Si2O3(SO4) (C2) was studied in DFT-HSE06, where its magnetic moment per atom equals 0.00 μB/atom.

Within DFT-r2SCAN, RbAgCu2F6 (P4/nbm) is found to have a magnetic moment per atom of 0.00 μB/atom.

Within DFT-PBEsol, MgZr2Ru (P4/mmm) is found to have a magnetic moment per atom of 0.00 μB/atom.

Within PBE0, tantalum orthoborate (I41/a) is found to have a magnetic moment per atom of 0.00 μB/atom.